| compound | space group | system | method | result |
|---|---|---|---|---|
| CaRh6SiAs3 | P-6m2 | - | r²SCAN | resistivity × MFP, worst axis 21.7 ×10⁻¹⁶ Ω m² |
| NaNi3(CO3)4 | R32 | - | HSE | size of the largest magnetic moment inside any nickel atomic sphere 1.64 μ_B |
| rhombohedral K2Pr2IrO7 | R-3c, No. 167 | 193Ir Mössbauer spectrum | r²SCAN | Ir Mössbauer isomer shift with respect to iridium metal 1.08 mm/s |
| monoclinic Tl2HgMnCl6 | C2/m, No. 12 | - | r2SCAN+U+rVV10 | separation of the two highest valence bands in the VBM spin channel 0.53 eV |
| tetragonal NbPd6Au2 | P4_2/mnm, No. 136 | - | r²SCAN | interband contribution to ε_2 at 3 eV 18; interband contribution to ε_2 at 5 eV 5.1 |
| orthorhombic Cs3Ge2Br4Cl3 | Imm2, No. 44 | - | r2SCAN+rVV10 shifted to the HSE06 gap | index of refraction for a-polarized light (589 nm) 2.38; refractive index for 589 nm light polarised parallel to the b-axis 2.20; index of refraction for c-polarized light (589 nm) 2.51 |
| triclinic C9H11NOS | P-1, No. 2 | - | r2SCAN+rVV10 | energy separation ΔE to the next valence band 0.12 eV |
| monoclinic La8Sn2Si | C2/m, No. 12 | 119Sn Mössbauer spectrum | r²SCAN | Sn Mössbauer isomer shift with respect to CaSnO3 or SnO2 1.83 mm/s; Mössbauer quadrupole splitting of tin 0.52 mm/s; electric field gradient (EFG) V_zz at tin nuclei -5.79 ×10²¹ V/m²; asymmetry parameter of the electric field gradient at Sn 0.71 |
| orthorhombic CaCuGa | Imm2, No. 44 | - | r²SCAN | electric field gradient (EFG) V_zz at copper nuclei 3.68 ×10²¹ V/m²; asymmetry parameter of the electric field gradient at Cu 0.46; magnitude of C_Q(Cu) 19.6 MHz; highest Cu NQR frequency 10.1 MHz; electric field gradient (EFG) V_zz at gallium nuclei 1.62 ×10²¹ V/m²; asymmetry parameter of the electric field gradient at Ga 0.96 |
| orthorhombic Sc3O2N | Immm, No. 71 | - | r²SCAN | average Bader volume per Sc atom 9.3 Å3; average Bader volume per O atom 12.5 Å3; average Bader volume per N atom 13.9 Å3 |
| cubic Mg6CoO8 | Fm-3m, No. 225 | - | r2SCAN+U | K_0 154 GPa |
| orthorhombic Y2BeO4 | Pnma, No. 62 | - | r²SCAN | bandgap pressure coefficient α_P 19.3 meV/GPa; calculated V(dE_g/dV) -2.15 eV; calculated volume deformation potential of the minimum direct band gap -2.15 eV; inverse volume compressibility 111 GPa |
| monoclinic FeNb2Se6 | C2/m, No. 12 | - | r2SCAN+rVV10 | elastic modulus c46 -6.9 GPa |
| elpasolite K2NaScF6 | - | - | r²SCAN | K_0 48 GPa |
| rhombohedral CeHBr2 | R3m, No. 160 | - | r2SCAN+rVV10 | electron DOS effective mass 39 m_e; 300 K effective density of conduction-band states N_C 6.1e+21 cm⁻³; gap to the next-higher conduction band in the same spin channel 0.00 eV; hole density-of-states effective mass 21 m_e; valence-band effective DOS at 300 K 2.4e+21 cm⁻³; separation of the two highest valence bands in the VBM spin channel 0.00 eV |
| rhombohedral Ti6MoAl | R-3m, No. 166 | - | r²SCAN | Ti-3d N(E_F) per eV per Ti atom 0.89; Mo-4d N(E_F) per eV per Mo atom 0.61; Al-3p N(E_F) per eV per Al atom 0.40 |